Calculated properties

| Crystal | Symmetry | System | Functional | Result |
|---|---|---|---|---|
| TiMnAl2 | P4/mmm | - | DFT-r2SCAN | electronic density of states near the Fermi level (within about 0.2 eV) 0.538 states/eV per atom; average band velocity magnitude at EF 4.041 10⁵ m/s; spin polarisation near the Fermi level -22.26 %; max. atomic spin moment ms 3.298 μ_B |
| SrPd2Si2 | - | (100) film, about 8 Å thick, with Cu for the outermost Pd | DFT-PBEsol | electronic density of states near the Fermi level (within about 0.2 eV) 0.607 states/eV per atom |
| Au2Sn3 | R-3c | (10-11)-oriented surface, 11.7 Å thick film | r²SCAN+D3(BJ) | electronic density of states near the Fermi level (within about 0.2 eV) 0.443 states/eV per atom |
| NaFeP | P4/nmm | - | DFT-HSE06 | electronic density of states near the Fermi level (within about 0.2 eV) 0.238 states/eV per atom |
| Ti3Ru4Al | - | (100) film, about 9 Å thick ({110} on the underlying cubic axes) | v2-sregTM | electronic density of states near the Fermi level (within about 0.2 eV) 0.631 states/eV per atom |
| Cr2ZrS4 | - | (001) slab, thickness ≈ 11 Å, indices referred to the ordered cell | DFT-PBEsol | electronic density of states near the Fermi level (within about 0.2 eV) 0.513 states/eV per atom; spin polarisation near the Fermi level 38.34 %; max. atomic spin moment ms 2.720 μ_B |
| Ti6InSb2 | P-62m | (10-10)-oriented surface, 12.5 Å thick film | DFT-r2SCAN | electronic density of states near the Fermi level (within about 0.2 eV) 1.172 states/eV per atom |
| Au8Ag | - | (110) slab, approx. thickness: 12 Å, orientation: {100} (parent cubic basis) | mBEEF | electronic density of states near the Fermi level (within about 0.2 eV) 0.305 states/eV per atom |
| UBiTe | P4/nmm | - | DFT-HSE06 | electronic density of states near the Fermi level (within about 0.2 eV) 0.227 states/eV per atom; spin polarisation near the Fermi level 49.69 %; max. atomic spin moment ms 2.729 μ_B |
| HfTiSi | P4/nmm | (001)-oriented surface, 14.5 Å thick film | DFT-r2SCAN | electronic density of states near the Fermi level (within about 0.2 eV) 0.666 states/eV per atom |
| Nb5Mo4Co | P4/mmm | (110) surface, 6.8 Å film | DFT-PBEsol | electronic density of states near the Fermi level (within about 0.2 eV) 1.117 states/eV per atom; spin polarisation near the Fermi level 0.13 %; max. atomic spin moment ms 1.100 μ_B |
| V2MoO6 | P4_2/mnm | (001)-oriented surface, 8.2 Å thick film | HSEsol | electronic density of states near the Fermi level (within about 0.2 eV) 0.356 states/eV per atom |
| SrAg2Zn | R-3m | (11-20)-oriented surface, 6.8 Å thick film | DFT-PBEsol | electronic density of states near the Fermi level (within about 0.2 eV) 0.469 states/eV per atom |
| Zr3Ir2RhAl3 | P-62m | (10-10)-oriented surface, 18.3 Å thick film | DFT-PBEsol | electronic density of states near the Fermi level (within about 0.2 eV) 0.662 states/eV per atom |
| Ta8Co | I4/mmm | - | DFT-r2SCAN | electronic density of states near the Fermi level (within about 0.2 eV) 0.927 states/eV per atom |
| Ru4Ni3 | C2/m | (001)-oriented surface, 7.6 Å thick film | r²SCAN+rVV10 | electronic density of states near the Fermi level (within about 0.2 eV) 1.317 states/eV per atom |